First-principles data

glassy SiO$_{2}$, one CH4 molecule, single-cell bottleneck in a ring containing 7 silicon and 7 oxygen atoms, center-to-nearest-atom distance 2.02 Å in the pristine glass, closest approach 1.96 Å between H and O
functional: PBE0-D3(BJ) on r2SCAN+rVV10 geometries
remark: not checked against measurements; a learned potential made the glass
bottleneck energy of the easiest permeation path through the glass, relative to the permeant in vacuum: 1.49 eV
energy barrier for diffusion along the easiest path through the glass (highest point minus lowest-energy site): 1.77 eV